DFT results

crystal, space group, case, functional, volume [Å³/atom]
CsAlSi, #194, -, LDA, 30.7
CuAgAl2Se2Te2, #1, -, TM, 25.3
GaB4P4Sb, #44, -, PBEsol, 14.2
K4GaBr5, I4, +2% biaxial strain in the (001) plane, PET-MAD-S 1.6 (machine-learned potential), 36.9
La2PdPtIn2Ga4, #21, -, HISS, 20.8
Hf2AsTe2, #12, -, r²SCAN+D3(BJ), 25.7
Mg4NiRh, P2/m, -, HISS, 16.9
Ca2MgS3, #164, -, PET-OMAD-S (machine-learned potential), 20.6